At the CCSD(T) with measured sublimation enthalpies level, the reaction Rh(acac)(CO)2(g) + 1/2 BH3(g) → Rh(s) + 1/2 BH2OC(CH3)(CHC(CH3)(O))(g) + 2 CHCOH(g) + 1/2 CO2(g) (acac: acetylacetonate) shows a ΔH_rxn(298 K) of 3.81 eV.

At the CCSD(T) with measured sublimation enthalpies level, the reaction Ru(EtCp)2(g) + 5 CH3CH2OH(g) → Ru(s) + 5 CH3CHO(g) + 7 C2H4(g) shows a ΔH_rxn(298 K) of 6.39 eV.